DFT results

With r2SCAN+D3(BJ)-ATM, we obtain for RhV3Hf2 (R-3m) a density of states within about 0.2 eV of the Fermi level of 0.550 states/eV per atom.
Calculations on Zn4Sr3Si2 (C2/m) ((001)-plane biaxial strain: +1.5%) with r²SCAN yield a computed band gap of 0.00 eV.
With r2SCAN+D3(BJ), we obtain for TiHfS2Se2 (P-3m1) a lattice constant a of 3.584 Å, a lattice constant c of 11.84 Å, a density of 5.650 g/cm³, a mean distance to the nearest neighbour of 2.545 Å, a shortest distance from Hf to its first shell of neighbours of 2.629 Å and a longest distance from Hf to its first shell of neighbours of 2.629 Å.
Calculations on CuCo3W2 (R-3m) with PET-OMat-S (machine-learned potential) yield a shear modulus (Hill average) of 117.5 GPa, a Young's modulus (Hill average) of 302.4 GPa, an elastic constant C11 of 407.3 GPa, an elastic constant C12 of 164.6 GPa, an elastic constant C13 of 146.6 GPa and an elastic constant C33 of 395.8 GPa.
With GGA-PBEsol, we obtain for tricopper diphosphide (P4_2/nmc) a density of 5.717 g/cm³, a mean distance to the nearest neighbour of 2.269 Å, a lattice constant a of 7.471 Å, a lattice constant c of 10.51 Å and a mean distance from the Cu site to its first shell of neighbours of 2.297 Å.
With r²SCAN, we obtain for PbFeHf (Pnma) a density of 13.15 g/cm³, a mean distance to the nearest neighbour of 2.514 Å, a lattice constant a of 6.715 Å, a lattice constant b of 4.295 Å, a lattice constant c of 7.731 Å and a mean distance from the Fe site to its 9 nearest neighbours of 2.822 Å.
With HSE, we obtain for Ni2La3S6 (I4/mmm) a volume of 22.0 Å³/atom.
Calculations on GaAgSr2 (R3m) with PET-OMat-S (machine-learned potential) yield an elastic constant C44 of 5.20 GPa, a Poisson's ratio (Hill average) of 0.319, a longitudinal speed of sound in a polycrystal of 2.767 km/s, a transverse speed of sound in a polycrystal of 1.426 km/s and an elastic Debye temperature of 143.8 K.